DFT results

crystal; space group; measured; functional; theoretical E_gap [eV]
VScSbO6; C2/c; -; HSE06; 2.7
Fe2SrCl8; C2/c; -; HSE06; 3.6
TiAgTlF6; P3; -; HSE06; 4.8
Ba2MoO5; P1; -; r2SCAN; 2.6
UCaSi2O7; C2; -; HSE06; 3.4
Ba4PIBr2; P2/m; -; HSE06; 0.0
NiAgNa2F6; P21/c; -; HSE06; 1.8
AcSiI; P-3m1; -; HSE06; 0.0
C24H30N8NiO12; P-1; -; HSE06; 0.9
MnGd2N3; Immm; -; r2SCAN; 0.2
rhombohedral trinickel diselenide; R32; -; HSE06; 0.0
Cu3ZnP4O14; P21/c; -; HSE06; 3.9
Ag2RuBa8; C2/m; -; r2SCAN+rVV10; 0.0
Pt3Np; P63/mmc; band gap = 0 eV (TiNi3 type, metallic, no gap); r2SCAN; 0.0
Bi2Sr6NSe; P21/c; -; r2SCAN+rVV10; 0.0
NiPa4O10; P-1; -; HSE06; 0.3